DFT results

Cu2Li2N2Sr (space group I4_1/amd), temperature: 300, mass of: Cu, mass: 35.2; Boltzmann equation in PET-MAD, on a structure that the potential relaxed and DFT didn't, with Cu's mass set to 35.2; coherence fraction κ_C/κ_L at 300 K (MLIP, BTE, one element's mass changed) 9 %; Γ_4ph/Γ_total of heat-carrying modes (300 K, MLIP-based BTE, modified mass for one element) 8 %; phonon mean free path at 50% cumulative lattice thermal conductivity at 300 K (BTE, machine-learning potential, one element's mass changed) 17.7 nm
Ca2Mg12Sn7 (space group P-6), temperature: 300, mass of: Ca, mass: 173.0; Boltzmann equation in PET-MAD, on a structure that the potential relaxed and DFT didn't, with Ca's mass set to 173; coherence fraction κ_C/κ_L at 300 K (MLIP, BTE, one element's mass changed) 24 %; Γ_4ph/Γ_total of heat-carrying modes (300 K, MLIP-based BTE, modified mass for one element) 8 %; phonon mean free path at 50% cumulative lattice thermal conductivity at 300 K (BTE, machine-learning potential, one element's mass changed) 10.4 nm; κ_lat(300 K) along the a axis from the BTE with MLIP force constants and mass substitution on one element 0.54 W/m-K; κ_ph,b (300 K, BTE with an ML potential, modified mass for one atomic species) 0.54 W/m-K; MLIP-based κ_ph parallel to c at 300 K from the Peierls–Boltzmann equation, with one element assigned a different atomic mass 1.03 W/m-K
Ba2O8Pt3 (space group R-3m), temperature: 300, mass of: Ba, mass: 40.0; Boltzmann equation in PET-MAD, on a structure that the potential relaxed and DFT didn't, with Ba's mass set to 40; coherence fraction κ_C/κ_L at 300 K (MLIP, BTE, one element's mass changed) 2 %; Γ_4ph/Γ_total of heat-carrying modes (300 K, MLIP-based BTE, modified mass for one element) 4 %; phonon mean free path at 50% cumulative lattice thermal conductivity at 300 K (BTE, machine-learning potential, one element's mass changed) 60.0 nm
Li2O4Sb2Th3 (space group I4/mmm), temperature: 300, mass of: Sb, mass: 74.9; Boltzmann equation in PET-MAD, on a structure that the potential relaxed and DFT didn't, with Sb's mass set to 74.9; coherence fraction κ_C/κ_L at 300 K (MLIP, BTE, one element's mass changed) 5 %; Γ_4ph/Γ_total of heat-carrying modes (300 K, MLIP-based BTE, modified mass for one element) 5 %; phonon mean free path at 50% cumulative lattice thermal conductivity at 300 K (BTE, machine-learning potential, one element's mass changed) 23.0 nm